First-principles data

Within r2SCAN, Ag2MgTiS4 [I-4] is found to have a mean electron mass of 1.60 m_e.
Within r2SCAN, K4TcO4 [C2/m] is found to have a mean electron mass of 15.00 m_e.
Zr2Pt2SnGe [Pm] was studied in r2SCAN, where its mean electron mass equals 0.97 m_e.
Within r2SCAN, trigonal AgF6Mg [P-31c] is found to have a mean electron mass of 12.00 m_e.
Within r2SCAN+U, tetragonal Cs2F5OW [I4mm] is found to have a mean electron mass of 9.30 m_e.
tetragonal lithium niobate [P4mm] was studied in r2SCAN, where its mean electron mass equals 0.55 m_e.
Within r2SCAN+U, monoclinic F2Mn3O4 [P2_1/c] is found to have a mean electron mass of 1.90 m_e.
Within r2SCAN, rhombohedral NaNbO12P3Sc [R3c] is found to have a mean electron mass of 8.60 m_e.